compound & space group & functional & share of Rashba's pattern in the conduction edge's spins in r2SCAN [%] & valley splitting of the valence edge in r2SCAN [meV] \\
\hline
Pd$_{3}$S$_{6}$Sc$_{2}$ & Im$\bar{3}$m, cubic & r2SCAN with spin-orbit coupling & 0.00 & 0.000 \\
AuBiRb$_{2}$ & Cmcm, orthorhombic & r2SCAN with spin-orbit coupling & 0.00 & 0.000 \\